Calculated properties

compound; space group; method; heat of formation [eV atom⁻¹]
Rb2PtBr2F4; I4/mmm; DFT-r2SCAN; -1.95
K3Sm2HoTe6; C2/m; r²SCAN+rVV10; -1.66